Calculated properties

Formula; Space group; Theory; Shortest interatomic distance d_min [angstrom]
GeSiN₂O; #4; GGA-PBEsol; 1.644